DFT results

When yttrium tungsten oxide (Y2W2O7) (space group R3m, No. 160) is calculated with r2SCAN, from the optical spectrum, the plasma energy of the free electrons is 1.10 eV.